DFT results

At the r2SCAN+rVV10 level, CsLuSe2 (R-3m, No. 166) (at 300 K) shows a lattice thermal conductivity along the a axis of 3.2 W/(m K), a b-axis lattice thermal conductivity of 3.2 W/(m K) and a κ_L,c of 2.4 W/(m K).
According to r2SCAN+rVV10, Sr4SbAsO (I4mm, No. 107) (at 300 K) has a lattice thermal conductivity of 2.0 W/(m K), a monoisotopic lattice thermal conductivity of 2.0 W/(m K), a lattice contribution to the thermal conductivity with 100 nm grains of 1.5 W/(m K), a lattice component of thermal diffusivity of 1.5 mm²/s, a C_V of 1.36 MJ/(m³ K) and a heat-capacity-weighted anharmonic phonon linewidth as a percentage of frequency of 2.9.